DFT results

Formula & Space group & Method & Formation energy from the elements [eV/atom] \\
\hline
InSiI$_5$ & P$\bar{1}$, triclinic & r²SCAN+rVV10 & -0.43 \\
CdPd$_2$Te$_3$ & P$\bar{3}$m1, trigonal & r²SCAN+rVV10 & -0.38 \\
KFeF$_3$ & R$\bar{3}$m, rhombohedral & r²SCAN & -2.68 \\
Sc3C2Cl & P63/mmc & r²SCAN+rVV10 & -1.25 \\
K2Na3Mn2I9 & R3 & r²SCAN & -1.24 \\
Gd$_2$CuO$_4$ & I4/mmm, tetragonal & r²SCAN+rVV10 & -2.94 \\
KSi$_2$N$_3$ & Pbcn, orthorhombic & r²SCAN & -1.11 \\
TiFe$_2$P & Fm$\bar{3}$m, cubic & r²SCAN & -0.38 \\
MnFeCoSi & F-43m & r²SCAN+rVV10 & -0.33 \\
Y$_9$Cu & P4/mmm, tetragonal & r²SCAN & 0.01 \\
Ta$_2$Ni$_9$Be & P$\bar{3}$m1, trigonal & GGA-PBEsol & -0.32 \\
GaK2LiP2 & No. 72 & GGA-PBE & -0.56 \\